## Ti3AlC2 MAX phase
DFT-r2SCAN results
atomic volume: 12.7 A^3/atom

## Cs2ScTlCl6 (Fm-3m), +1.6% (001) biaxial strain, out-of-plane dimension fixed
DFT-PBEsol results
computed minimum direct band gap: 3.413 eV

## ZrSiC2 (P63mc)
SevenNet-0 (machine-learned potential) results
C44: 55.32 GPa

## RuPd2Ir3Si3 (Amm2)
revTPSS results
D(E) averaged from about 0.2 eV below to about 0.2 eV above E_F: 0.704 states/eV per atom

## Sc4AlBN6 (P3m1)
HSE03 results
computed minimum direct band gap: 3.075 eV

## CuAlCr4S8 (F-43m), +2% (111) biaxial strain
PW91 results
net magnetization: 0.86 μB per atom

## Mn3RhN (Pm-3m)
DFT-PBE results
remark: without LO-TO splitting
ω_max(Γ): 557 1/cm

## TiSe (Pnma), +1.6% [100] uniaxial strain
SevenNet-0 (machine-learned potential) results
E_strained − E_unstrained: 0.886 meV/atom
uniaxial stress (+ tensile, − compressive): 1.058 GPa